Simulation summary

* Ta3Pt3WSe6S8 (P-3, trigonal), (0001) surface: BEEF-vdW, on RPBE's structures ΔE_ads of C* (DFT, BEEF-vdW) 4.49 eV, CH3 adsorption energy (BEEF-vdW) 0.54 eV, BEEF-vdW adsorption energy of C relative to that of CH3 3.95 eV
* TaPt3 (P21/m), (100) surface, slab: large: BEEF-vdW, on RPBE's structures ΔE_ads of C* (DFT, BEEF-vdW) 2.63 eV, ΔE_ads of O* (DFT, BEEF-vdW) -0.79 eV, carbon adsorption energy minus oxygen adsorption energy with the BEEF-vdW functional 3.42 eV
* Pd5Se4 (P42/m, tetragonal), (110) surface: BEEF-vdW, on RPBE's structures ΔE_ads of C* (DFT, BEEF-vdW) 3.00 eV, CH3 adsorption energy (BEEF-vdW) 0.68 eV, BEEF-vdW adsorption energy of C relative to that of CH3 2.32 eV
* fcc nickel, (111) surface, slab: large: BEEF-vdW, on RPBE's structures ΔE_ads of C* (DFT, BEEF-vdW) 2.20 eV, CH3 adsorption energy (BEEF-vdW) 0.71 eV, BEEF-vdW adsorption energy of C relative to that of CH3 1.49 eV
* TaNi2Pd (P21/m, monoclinic), (001) surface, slab: large: BEEF-vdW, on RPBE's structures ΔE_ads of C* (DFT, BEEF-vdW) 3.10 eV, ΔE_ads of O* (DFT, BEEF-vdW) -0.97 eV, carbon adsorption energy minus oxygen adsorption energy with the BEEF-vdW functional 4.07 eV
* Pd6Zn2B (Fm-3m, cubic), (111) surface, slab: large: BEEF-vdW, on RPBE's structures ΔE_ads of C* (DFT, BEEF-vdW) 3.50 eV, CH3 adsorption energy (BEEF-vdW) 0.67 eV, BEEF-vdW adsorption energy of C relative to that of CH3 2.82 eV